r2SCAN+D3(BJ) run on NbMoS3Se in P3m1, +1.5% [11-20] uniaxial strain finished: volume = 19.4 Å³/atom